DFT results

formula, space group, case, functional, remark, result
YAl2N3, Cmc2_1, "(110) facet, slab thickness = 10.0 Å", LDA, -, E_vac − E_CBM 1.95 eV
In2SeS, R3m, -, PET-OMAD-S+D3(BJ) (machine-learned potential), without LO-TO splitting, top zone-centre optical mode 269 cm^-1
Si2CN4, Aea2, -, PET-OMat-S (machine-learned potential), -, average volume per atom 13.5 Å3/atom
ordered Sc0.6Ga0.4N, C2/m, -, PBEsol, -, wavenumber of the lowest-lying optical phonon at the Brillouin zone centre (negative if imaginary) 80.39 cm^-1; direction-averaged optical dielectric constant 9.685; long-wavelength refractive index n∞ averaged over polarisation directions 3.112